- Fe₁₂GaSi₃ (R-3m): DFT-r2SCAN density 7.52 g/cm³, energy above competing phases 33 meV/atom, cohesive energy 4.71 eV/atom, states at Fermi level 0.71 per eV per atom
- As₆Si₁₂W (P-1): DFT-r2SCAN largest atomic moment 1.64 μB, magnetisation 0.00 T, size of the spin polarisation at Fermi level 0.00 %, lead of parallel spins over the best other order -5 meV per magnetic atom
- O₄RhSb (I4₁md): DFT-r2SCAN density 7.15 g/cm³, energy above competing phases -43 meV/atom, cohesive energy 4.53 eV/atom
- (0 6 1)-oriented B₂Re₂Ta₃ surface (Cmmm): DFT-r2SCAN work function 4.8 eV
- B₄CScTi₂ (R-3m): DFT-r2SCAN resistivity at 300 K 10 μΩ cm
- AcCs₂F₆Na (Fm-3m): DFT-HSE06 calculated least direct gap 8.40 eV
- F₆In₂LiMo (Fm-3m), wavelength: 193: HSE06 with independent particles, at long wavelengths long-wave refractive index by independent particles on HSE06's bands 1.87, long-wave birefringence by independent particles on HSE06's bands 0.000
- Ba₂Ge₂Te₅ (Pna2₁): r2SCAN+rVV10 bulk modulus 30 GPa
- PtTe (R-3m), spin-orbit: if heavy: the bands' velocities (r2SCAN, with PBEsol's spin-orbit correction) plasma energy in r2SCAN 5.43 eV
- (1 0 -3)-oriented Bi₃In₄ surface (P2₁/m): r2SCAN+rVV10 surface energy 0.5 J/m²
- C₄N₃Sc₅Ta₂ (R-3m): DFT-r2SCAN net magnetic moment 0.0 μB per atom
- 6R-TaS2 (R3m), (0001) surface: r2SCAN+rVV10 surface energy 0.2 J/m²
- Li4YMgP3 (R3m): r2SCAN+rVV10 volume 17 Å³ per atom
- NO₃₂W₁₂ (Amm2): DFT-r2SCAN formation energy -2.2 eV per atom
- Hf₄Pt₅S₂₀Sn (C2/m), gap: G0W0, wavelength: 1310, thickness: 500: an independent-particle absorption spectrum (r2SCAN+rVV10, shifted to G0W0's gap) calculated height of the onset of absorption above the band gap 0.27 eV, refractive index at 1310 nm 3.06, birefringence at 1310 nm 0.531
- Sc2B2S (P-6m2), (10-12) surface: DFT-r2SCAN surface energy 1.5 J/m²
- (0 0 1)-oriented Hg₁₁S₁₂Zn surface (P1): DFT-r2SCAN (remark: may be polar) surface energy 0.2 J/m²
- 3R-silver chromium dioxide: DFT-HSE06 calculated band gap 3.0 eV [observed: band gap = 1.68 eV]
- Mg3Zr9C2N10 (P31m): DFT-r2SCAN calculated band gap 0.0 eV
- gadolinium titanate pyrochlore: HSE06, on the structure from r2SCAN electronic permittivity 4.99
- Cs₄O₇Ti₂Tl₂ (P2₁/c): DFT-r2SCAN volume 25 Å³ per atom
- B₃CsSe₅ (P2₁2₁2₁): an independent-particle absorption spectrum (r2SCAN+rVV10, shifted to HSE06's gap) (remark: 0.38 eV above the gap) photon energy at which absorption reaches 1 per μm 3.08 eV
- C₆Ca (P6/mmm): phonons alone in r2SCAN, at 300 K mean free path of electrons at 300 K in r2SCAN 5.0 nm
- ordered In₀.₇₅Al₀.₂₅N (Cm): r2SCAN+rVV10 bulk modulus 157 GPa
- Cs₁₂Cu₅O₂₄V₆ (C2/m): r2SCAN+U volume 22 Å³ per atom
- In₂KSe₃TeTl (C2), temperature: 300: Boltzmann equation in r2SCAN+rVV10 mean lattice thermal conductivity at 300 K by the Boltzmann equation in r2SCAN 0.50 W/(m K), lattice thermal conductivity in its worst direction at 300 K by the Boltzmann equation in r2SCAN 0.27 W/(m K), ratio of the best direction's lattice thermal conductivity to the worst's at 300 K by the Boltzmann equation in r2SCAN 3.42, mean width of the phonons, as a share of their frequency, at 300 K by the Boltzmann equation in r2SCAN 5.40 %, share of the lattice thermal conductivity that is tunnelling between modes at 300 K by the Boltzmann equation in r2SCAN 19.00 %
- CaHf₃N₄ (Pm-3m): DFT-r2SCAN shear modulus 179 GPa, Young's modulus 432 GPa
- Ti3Ir2ZnO (Fd-3m), element: Zn: r2SCAN, harmonic lowest optical phonon at Γ (negative if imaginary) by r2SCAN 81 cm⁻¹, highest phonon at Γ without the LO shift by r2SCAN 408 cm⁻¹, lowest phonon among the waves that double the cell (negative if imaginary) by r2SCAN 61 cm⁻¹, most imaginary phonon (negative, or 0 if there is none) by r2SCAN 0 cm⁻¹, top of the phonon spectrum by r2SCAN 408 cm⁻¹, mean phonon frequency by r2SCAN 215 cm⁻¹
- CoNi₄Si₈Zn₂ (I-4m2): DFT-r2SCAN phonon-limited resistivity at 300 K along the best direction in r2SCAN 10.52 μΩ cm, ratio of the highest to the lowest resistivity by direction in r2SCAN 1.50, phonon-limited resistivity at 77 K by Ziman's formula in r2SCAN 1.27 μΩ cm, rise of the phonon-limited resistivity with temperature at 300 K in r2SCAN 0.400 % per K, Drude lifetime of the electrons at 300 K in r2SCAN 12.4 fs, plasma energy in r2SCAN 5.79 eV
- (1 1 -1)-oriented ordered Cd₀.₅Zn₀.₅In₂SnAs₄ surface (C2): r2SCAN+rVV10 surface energy 0.8 J/m²
- CdTe₃ (C2/c): r2SCAN+rVV10 net magnetic moment 0.0 μB per atom
- As₂PbTe₄ (C2/c): r2SCAN+rVV10 bulk modulus 22 GPa